First-principles data

- Pd5InAl2 (space group I4/mmm): DFT-r2SCAN (remark: metallic, and in good metals electrons carry most of the heat) Pugh's ratio B/G 3.18, longitudinal acoustic velocity 4.83 km s⁻¹, transverse speed of sound 2.27 km s⁻¹, average acoustic velocity 2.56 km s⁻¹, Debye temperature θD 308 K, minimum lattice thermal conductivity κ_min 0.85 W/(m·K)
- MgGa2 (space group P63/mmc): DFT-r2SCAN (remark: metallic, and in good metals electrons carry most of the heat) Pugh's ratio B/G 3.78, longitudinal acoustic velocity 4.10 km s⁻¹, transverse speed of sound 1.81 km s⁻¹, average acoustic velocity 2.05 km s⁻¹, Debye temperature θD 231 K, minimum lattice thermal conductivity κ_min 0.62 W/(m·K)
- cadmium bromide (space group P63mc): r2SCAN+rVV10 Pugh's ratio B/G 2.06, longitudinal acoustic velocity 2.59 km s⁻¹, transverse speed of sound 1.41 km s⁻¹, average acoustic velocity 1.57 km s⁻¹, Debye temperature θD 153 K, minimum lattice thermal conductivity κ_min 0.32 W/(m·K)
- HfPt6Ag (space group P4/mmm): DFT-r2SCAN (remark: metallic, and in good metals electrons carry most of the heat) Pugh's ratio B/G 2.91, longitudinal acoustic velocity 4.20 km s⁻¹, transverse speed of sound 2.04 km s⁻¹, average acoustic velocity 2.29 km s⁻¹, Debye temperature θD 271 K, minimum lattice thermal conductivity κ_min 0.73 W/(m·K)
- LaNiZnGe2 (space group P4/nmm): DFT-r2SCAN (remark: metallic, and in good metals electrons carry most of the heat) Pugh's ratio B/G 1.78, longitudinal acoustic velocity 4.84 km s⁻¹, transverse speed of sound 2.74 km s⁻¹, average acoustic velocity 3.05 km s⁻¹, Debye temperature θD 345 K, minimum lattice thermal conductivity κ_min 0.83 W/(m·K)
- TbGa (space group Cmcm): DFT-r2SCAN (remark: metallic, and in good metals electrons carry most of the heat) Pugh's ratio B/G 1.56, longitudinal acoustic velocity 4.10 km s⁻¹, transverse speed of sound 2.41 km s⁻¹, average acoustic velocity 2.68 km s⁻¹, Debye temperature θD 276 K, minimum lattice thermal conductivity κ_min 0.60 W/(m·K)
- TiNi5Ge (space group P4/mmm): DFT-r2SCAN (remark: metallic, and in good metals electrons carry most of the heat) Pugh's ratio B/G 2.36, longitudinal acoustic velocity 6.04 km s⁻¹, transverse speed of sound 3.15 km s⁻¹, average acoustic velocity 3.52 km s⁻¹, Debye temperature θD 456 K, minimum lattice thermal conductivity κ_min 1.3 W/(m·K)
- La2PtAs (space group Cmcm): r2SCAN+rVV10 (remark: metallic, and in good metals electrons carry most of the heat) Pugh's ratio B/G 2.79, longitudinal acoustic velocity 3.72 km s⁻¹, transverse speed of sound 1.83 km s⁻¹, average acoustic velocity 2.06 km s⁻¹, Debye temperature θD 203 K, minimum lattice thermal conductivity κ_min 0.45 W/(m·K)
- LaPd5Sb (space group R-3): DFT-r2SCAN (remark: metallic, and in good metals electrons carry most of the heat) Pugh's ratio B/G 4.11, longitudinal acoustic velocity 4.16 km s⁻¹, transverse speed of sound 1.78 km s⁻¹, average acoustic velocity 2.02 km s⁻¹, Debye temperature θD 227 K, minimum lattice thermal conductivity κ_min 0.61 W/(m·K)
- double perovskite Sr2CuOsO6: DFT-r2SCAN Pugh's ratio B/G 2.66, longitudinal acoustic velocity 5.40 km s⁻¹, transverse speed of sound 2.70 km s⁻¹, average acoustic velocity 3.03 km s⁻¹, Debye temperature θD 391 K, minimum lattice thermal conductivity κ_min 1.1 W/(m·K)
- Fe5Co6Ge (space group Immm): DFT-r2SCAN (remark: metallic, and in good metals electrons carry most of the heat) Pugh's ratio B/G 1.73, longitudinal acoustic velocity 6.41 km s⁻¹, transverse speed of sound 3.66 km s⁻¹, average acoustic velocity 4.07 km s⁻¹, Debye temperature θD 536 K, minimum lattice thermal conductivity κ_min 1.5 W/(m·K)
- Sc3AgGa (space group Cmcm): DFT-r2SCAN (remark: metallic, and in good metals electrons carry most of the heat) Pugh's ratio B/G 1.96, longitudinal acoustic velocity 5.09 km s⁻¹, transverse speed of sound 2.81 km s⁻¹, average acoustic velocity 3.13 km s⁻¹, Debye temperature θD 340 K, minimum lattice thermal conductivity κ_min 0.79 W/(m·K)
- Sc8PdAg2 (space group C2/m): DFT-r2SCAN (remark: metallic, and in good metals electrons carry most of the heat) Pugh's ratio B/G 2.18, longitudinal acoustic velocity 5.03 km s⁻¹, transverse speed of sound 2.69 km s⁻¹, average acoustic velocity 3.00 km s⁻¹, Debye temperature θD 320 K, minimum lattice thermal conductivity κ_min 0.74 W/(m·K)
- SrNi2Ti2O7 (space group Fmm2): r2SCAN+U Pugh's ratio B/G 2.08, longitudinal acoustic velocity 6.73 km s⁻¹, transverse speed of sound 3.64 km s⁻¹, average acoustic velocity 4.07 km s⁻¹, Debye temperature θD 544 K, minimum lattice thermal conductivity κ_min 1.6 W/(m·K)
- V2Cr2C3 (space group C2/m): DFT-r2SCAN (remark: metallic, and in good metals electrons carry most of the heat) Pugh's ratio B/G 1.46, longitudinal acoustic velocity 8.09 km s⁻¹, transverse speed of sound 4.84 km s⁻¹, average acoustic velocity 5.36 km s⁻¹, Debye temperature θD 745 K, minimum lattice thermal conductivity κ_min 2.2 W/(m·K)
- Zr3GaC2 (space group P63/mmc): DFT-r2SCAN (remark: metallic, and in good metals electrons carry most of the heat) Pugh's ratio B/G 1.38, longitudinal acoustic velocity 6.87 km s⁻¹, transverse speed of sound 4.17 km s⁻¹, average acoustic velocity 4.60 km s⁻¹, Debye temperature θD 547 K, minimum lattice thermal conductivity κ_min 1.3 W/(m·K)